We ran r2SCAN on orthorhombic Bi₂SbS₄ (space group No. 74) (+2% uniaxial strain along [100]) and found that its longest distance from Bi to its first shell of neighbours is 2.893 Å.
When tetragonal Au₄Hf (space group No. 87) is calculated with HSE06 (remark: without LO-TO splitting), the highest zone-center phonon is 139 cm⁻¹.